layered hexagonal AlN co-doped with 16.7 cat% Ca and 16.7 cat% Hf, held flat, on a wurtzite-phase (0001) template at -2% epitaxial strain, single quasirandom Al32Ca8Hf8N48 supercell; HSE06 on r2SCAN+rVV10 geometries (remark: not checked against measurements); energy referenced to the wurtzite film: 438.1 meV per formula unit